DFT results

Calculations on silicon-on-tantalum-site plus tantalum monovacancy pair in tetragonal Ta2Si (ditantalum silicide) (#140) with DFT-PBEsol (remark: the same calculation in r2SCAN missed its lab check on diffusion in compounds; a lower path may exist) yield an in-plane migration energy E_m (⊥ c) of 3.71 eV, an E_a for diffusion in the a–b plane, formation energy included, stoichiometric material at 300 °C of 8.32 eV, a basal-plane migration barrier relative to the lowest metastable state on the path of 3.18 eV, an activation energy for migration along [001] of 3.28 eV, an activation enthalpy for diffusion parallel to c, ΔH_f + ΔH_m, at stoichiometry and 300 °C of 7.90 eV and a migration barrier along the c axis relative to the lowest metastable state on the path of 2.89 eV. With RPBE, we obtain for the Al adatom on Al-terminated θ-CuAl2(211) (bulk-truncated surface, most stable termination) (remark: the same calculation in r2SCAN missed its lab check on pure metals' adatoms; this ideal face wouldn't be stable in equilibrium) a migration energy barrier in the [-111] direction of 0.68 eV, an E_a of diffusion ∥ [-111], formation energy included, stoichiometric crystal at 300 °C of 0.86 eV, an E_m⊥, migration barrier perpendicular to the [-111] direction of 0.78 eV and an E_f + E_m, diffusion ⊥ [-111], stoichiometric, 300 °C of 0.96 eV. Calculations on Sn_i migration in monoclinic zirconium dioxide (#14) (path: the lowest for long-range travel along one line, charge 0) with DFT-HSE06 (remark: not checked against measurements) yield a migration barrier of 2.09 eV. With RPBE on r2SCAN geometries, we obtain for vanadium vacancy (Vac_V) diffusion in hexagonal VN (vanadium mononitride) (#187) (host-atom diffusion) (remark: not checked against measurements; activation energies built on it missed their lab check) a 3D migration barrier of 2.52 eV.